We ran TASK on an As dangling bond (backed by two Ga and one In) with O in place of the As near the interface of Al2O3 on In0.5Ga0.5As(110) (1.0 Å into the In0.5Ga0.5As from interface 2, the lower (110) face of In0.5Ga0.5As against Al2O3) (remark: one site in one model; shallow levels aren't counted; the defect moves or rebonds away from this site; a nearby site is lower; a lower state of another sort isn't counted; includes a wider rearrangement of the stack) and found that its preferred charge state in the p-type limit (Fermi level at the In₀.₅Ga₀.₅As VBM) is 0.00 e and its lowest-energy charge state with the Fermi level at the In₀.₅Ga₀.₅As CBM is -2 e.